In experiments on Ba(ClO3)2·H2O (C2/c), the formation enthalpy is -1066 kJ/mol for Ba(ClO3)2(H2O) (298 K).
Task: estimate the r²SCAN result for monoclinic Ba(ClO3)2·H2O (C2/c, no. 15).
Answer: formation energy -0.9 eV/atom

Q: What does r²SCAN give for orthorhombic LuAlSnO5 (Pbam, no. 55)?
A: The formation energy is -2.9 eV/atom.

Task: estimate the vdW-DF3-opt2 result for KNaAu2Te2 (Ibam).
Answer: formation energy -0.5 eV/atom

Q: What does r²SCAN give for tetragonal Li2CoIn (I-4m2, no. 119)?
A: The formation energy is 0.0 eV/atom.

Task: estimate the r²SCAN result for orthorhombic Zr4PdZn (Cmmm, no. 65).
Answer: formation energy -0.3 eV/atom

Q: What does GGA-PBE give for monoclinic FeP4 (C2/c, no. 15)?
A: The formation energy is -0.4 eV/atom.

Task: estimate the r2SCAN+rVV10 result for rhombohedral Rb2KAg3As2 (R-3m, no. 166).
Answer: formation energy -0.4 eV/atom

Q: What does r2SCAN+rVV10 give for tetragonal Cs2ZrI2Cl4 (I4/mmm, no. 139)?
A: The formation energy is -2.1 eV/atom.

Q: What does r²SCAN give for LiCuAl2 (Fm-3m)?
A: The formation energy is -0.2 eV/atom.

Task: estimate the r2SCAN+rVV10 result for orthorhombic Cd3I4Br2 (Pmmn, no. 59).
Answer: formation energy -0.8 eV/atom

Task: estimate the r²SCAN result for orthorhombic InHBr2 (Immm, no. 71).
Answer: formation energy -0.6 eV/atom

Task: estimate the r²SCAN result for ReRuB2 (Imm2).
Answer: formation energy -0.3 eV/atom